Simulation summary

formula, space group, method, remark, result
Ba3SrB8O16, Pnc2, r²SCAN+rVV10, -, calculated VBM–CBM gap 5.26 eV
orthorhombic MoFe2B4, #71, DFT (r2SCAN), -, ΔHf -0.32 eV atom⁻¹
monoclinic CoMnSi2N4, #7, DFT (r2SCAN), -, ΔHf -0.87 eV atom⁻¹
pyrite-type iron dioxide, -, DFT (r2SCAN), -, net magnetization 0.00 Bohr magnetons per atom
monoclinic Gd2NiMnO6, #14, DFT (PBE), -, ΔHf -2.43 eV atom⁻¹
orthorhombic BaCoMnOS2, #25, DFT (r2SCAN), -, calculated Eg^dir 1.11 eV
monoclinic NaLaNiWO6, #11, r²SCAN+U, the magnetic order is undecided, maximum local moment m_max 1.71 μB; volume magnetization μ0M 0.00 T; energy of the lowest non-ferromagnetic order relative to the ferromagnetic state -6 meV per magnetic atom
cubic Ti2MnCo, #225, DFT (r2SCAN), -, calculated VBM–CBM gap 0.00 eV
monoclinic Nd2FeOs3B4, #5, DFT (PBE), 4f moments left out, net magnetization 0.03 Bohr magnetons per atom
YMn2PdO6, Cmmm, r²SCAN+U, -, net magnetization 0.70 Bohr magnetons per atom
TlCuZrTe3, Cmcm, HSEsol, -, ΔHf -0.70 eV atom⁻¹
CrFeCoB4, Imm2, DFT (PBE), -, elastic shear modulus 173 GPa; modulus of elasticity 435 GPa